Compound; Symmetry; System; Theory; Remark; Result
Mg3ZnCd2S3Se3; Cm; uniaxially strained by +3% along [010]; PBE; -; "hole mass (harmonic mean over directions) 0.414 m_e; energy relative to the unstrained cell 3.429 meV/atom; uniaxial stress, positive in tension 1.493 GPa"
NbNiSi2; Pmm2; -; PBEsol; -; formation energy -0.43 eV/atom
HfNb2TiO8; Cmm2; uniaxially strained by -3% along [001]; PBEsol; -; "longest distance from Hf to its first shell of neighbours 2.080 Å; mean transverse strain 1.014 %"
Sn2SSe; Amm2; -; rev-vdW-DF2; -; "density 5.687 g/cm³; mean distance to the nearest neighbour 2.663 Å; lattice constant a 4.181 Å; lattice constant b 4.181 Å; lattice constant c 11.64 Å; mean distance from the Sn site to its 5 nearest neighbours 2.905 Å"
TaNbO5; Pm; uniaxially strained by +1.5% along [001]; vdW-DF-cx; doubtful; hole mass (harmonic mean over directions) 2.034 m_e
WNbS3Se; -; two-dimensional structure; r2SCAN; -; density of states within about 0.2 eV of the Fermi level 0.473 states/eV per atom
Ge3Si11; R3m; uniaxially strained by +1% along [0001]; revTPSS; -; calculated band gap 0.18 eV
wurtzite AlN; P63mc; +1.2% shear strain between [0001] and [11-20]; PBEsol; -; mean electron effective mass 0.36 m_e